Q: What does DFT-r2SCAN give for the (10$\bar{1}$0) surface plane of NaBaAlWO$_{6}$ (space group P6$_{3}$mc)?
A: The VBM depth below vacuum is 4.80 eV.

Task: estimate the DFT-r2SCAN result for the (111) surface of Ag3In(PO4)2 (space group C2/m).
Answer: VBM depth below vacuum 6.07 eV

Q: What does r²SCAN+rVV10 give for the (1 1 0) surface plane of LiOH·H$_{2}$O (space group C2/m)?
A: The VBM depth below vacuum is 5.73 eV.

Q: What does DFT-PBEsol give for the (1 1 0) surface plane of lanthanum molybdenum nitride LaMoN$_{3}$ (space group C2/c)?
A: The VBM depth below vacuum is 4.88 eV.

Q: What does DFT-r2SCAN give for the (11$\bar{2}$0) surface plane of Li$_{2}$PO$_{3}$F (space group R$\bar{3}$)?
A: The VBM depth below vacuum is 7.67 eV.

Q: What does r²SCAN+rVV10 give for the (0001) surface plane of BiSiTe$_{3}$ (space group R$\bar{3}$)?
A: The VBM depth below vacuum is 5.29 eV.

Task: estimate the DFT-r2SCAN result for the (0 1 0) surface plane of wurtzite-derived BeCN$_{2}$.
Answer: VBM depth below vacuum 6.62 eV

Q: What does r²SCAN+rVV10 give for the (20-1) surface of InSe (space group C2/m)?
A: The VBM depth below vacuum is 5.79 eV.

Task: estimate the DFT-r2SCAN result for the (1 0 0) surface plane of silver gallium sulfide AgGaS$_{2}$ (space group I4/mcm).
Answer: VBM depth below vacuum 6.00 eV

Task: estimate the r²SCAN+D4 result for the (0 0 1) surface plane of La$_{4}$SbO$_{4}$I (space group C2/m).
Answer: VBM depth below vacuum 2.98 eV

Q: What does r²SCAN+U give for the (1 1 0) surface plane of bismuth iron oxide BiFeO$_{3}$ (space group P2$_{1}$3)?
A: The VBM depth below vacuum is 5.63 eV.

Q: What does r²SCAN+rVV10 give for the (1 1 1) surface plane of PCl$_{5}$ (space group P4/nmm)?
A: The VBM depth below vacuum is 5.89 eV.

Task: estimate the r²SCAN+rVV10 result for the (100) surface of MgAl2Se4 (space group P-42m).
Answer: VBM depth below vacuum 5.92 eV

Task: estimate the DFT-r2SCAN result for the (001) surface of CuGa2AsSe2 (space group I-4m2).
Answer: VBM depth below vacuum 4.87 eV

Q: What does DFT-r2SCAN give for the (0 1 0) surface plane of barium scandium ruthenium oxide Ba$_{5}$Sc$_{2}$Ru$_{2}$O$_{13}$ (space group Cmcm)?
A: The VBM depth below vacuum is 3.06 eV.

Task: estimate the r²SCAN+rVV10 result for the (10$\bar{1}$0) surface plane of wurtzite MgTe.
Answer: VBM depth below vacuum 6.08 eV

Q: What does DFT-r2SCAN give for the (0 0 1) surface plane of iron selenide Fe$_{2}$Se$_{3}$ (space group Pmmn)?
A: The VBM depth below vacuum is 5.70 eV.

Q: What does DFT-r2SCAN give for the (1 1 1) surface plane of fluorite CdF$_{2}$?
A: The VBM depth below vacuum is 8.61 eV.
As measured, CdF2 (Fm-3m) has an ionisation energy of 11.7 eV (photoemission threshold, UPS).

Q: What does DFT-r2SCAN give for the (1 1 0) surface plane of CsBC$_{2}$O$_{6}$ (space group I$\bar{4}$2d)?
A: The VBM depth below vacuum is 7.62 eV.

Task: estimate the DFT-r2SCAN result for the (0001) surface plane of Ba$_{2}$SbI (space group R$\bar{3}$m).
Answer: VBM depth below vacuum 4.29 eV

Task: estimate the DFT-r2SCAN result for the (1 1 $\bar{1}$) surface plane of lanthanum molybdenum oxide La$_{2}$MoO$_{6}$ (space group P$\bar{1}$).
Answer: VBM depth below vacuum 4.66 eV

Task: estimate the r²SCAN+rVV10 result for the (0 1 0) surface plane of sodium mercury arsenide NaHgAs (space group Fddd).
Answer: VBM depth below vacuum 3.65 eV

Q: What does DFT-r2SCAN give for the (0 0 1) surface plane of LiFeP$_{2}$O$_{7}$ (space group P$\bar{1}$)?
A: The VBM depth below vacuum is 7.03 eV.

Q: What does r²SCAN+rVV10 give for the (0 0 1) surface plane of VO(PO$_{4}$) (space group P4/n)?
A: The VBM depth below vacuum is 7.97 eV.